SrPdIn (space group Pnma), (001) surface, 8.5 Å film by vdW-DF-cx → E<sub>vac</sub> − E<sub>F</sub> 1.84 eV
Ti<sub>8</sub>C<sub>5</sub> (space group R-3m, #166), Ta replacing Ti (3-fold site), 1 of 16 replaced by HSE → density of states within about 0.4 eV of the Fermi energy 0.306 states/eV per atom
Y3PBi2 (space group P-3m1), (10-10) surface, 14.6 Å film by AM05 → calculated band-gap energy 0.00 eV
In5P2Sb3, (010) film, about 9 Å thick (on the ordered crystal's own axes), with Al for the outermost In by BEEF-vdW → density of states within about 0.2 eV of the Fermi energy 0.474 states/eV per atom
LN-type ZnTiO<sub>3</sub>, Zr replacing Ti, 1 of 8 replaced by r²SCAN → length of lattice vector a 5.110 angstrom, length of lattice vector c 13.85 angstrom, avg. dopant–NN distance (3 neighbors) 2.022 angstrom, change in cell volume per atom 1.826 %
Ir4Co (space group R-3m), (10-11) surface, 9.3 Å film by GGA-PBEsol → density of states within about 0.2 eV of the Fermi energy 1.326 states/eV per atom, degree of spin polarisation around E<sub>F</sub> -7.58 %, largest local spin magnetic moment μ<sub>spin</sub> 1.547 μB
Zr3Au2In (space group P4/mmm), neutral In vacancy, 24-atom cell, from the pure elements by PET-OMat-S (machine-learned potential) → formation energy 2.41 eV
ScInN<sub>2</sub> (space group P-4m2, #115), neutral In-on-Sc antisite defect, 32 atoms/cell by M11 → calculated largest E<sub>g</sub> near the Fermi energy 7.377 eV, calculated energy separation between the highest filled and lowest empty states 7.377 eV
pyrite-type GeN2 (space group Pa-3), Li substituting for Ge, 1 in 8 by vdW-DF2 (remark: doubtful: it includes the strain energy of another functional's geometry) → substitutional energy -0.09 eV
V11Ir (space group Immm), (001) surface, 6.2 Å film by GGA-PBEsol → E<sub>vac</sub> − E<sub>F</sub> 4.85 eV
Ti3WRu4 (space group R-3m), (11-20) surface, 8.6 Å film by r²SCAN → mean nearest-neighbour distance 2.565 angstrom, extent of the slab's atomic coordinates along the surface normal 6.754 angstrom, smallest interatomic separation 2.476 angstrom
Pt<sub>3</sub>Ni<sub>5</sub>GeSi<sub>3</sub> (space group Pm, #6), neutral Ge-on-Si antisite defect (next to 6 Ni and 3 Pt), 24-atom supercell, referenced to the pure elements by GGA-PBEsol → formation energy 0.80 eV
LaY<sub>2</sub>Ir<sub>7</sub>Cu<sub>2</sub> (space group C2/m, #12), Lu replacing Y, 1 of 6 replaced by HSE → density of states within about 0.4 eV of the Fermi energy 0.516 states/eV per atom
LiFeHf<sub>2</sub>O<sub>6</sub> (space group R3, #146) by HSE → calculated band-gap energy 3.90 eV
VAu3 (space group P63/mmc), (0001) surface, 6.9 Å film by r²SCAN (remark: not the ground state) → mean nearest-neighbour distance 2.838 angstrom, extent of the slab's atomic coordinates along the surface normal 4.865 angstrom, smallest interatomic separation 2.796 angstrom
PbBi<sub>2</sub>Po<sub>4</sub> (space group R-3m, #166), neutral Pb-on-Bi antisite defect, 28-atom supercell, referenced to the pure elements by OFR2 (remark: doubtful: it includes the strain energy of another functional's geometry) → formation energy 0.05 eV